Calculated properties

r2SCAN+rVV10 gives the (11-20) surface of hexagonal (P-3m1) La2O3 (with water at a chemical potential of -1.5 eV from a free molecule's energy at 0 K, lowest termination found) (remark: not checked against measurements) a water coverage of 4.8 H2O per nm².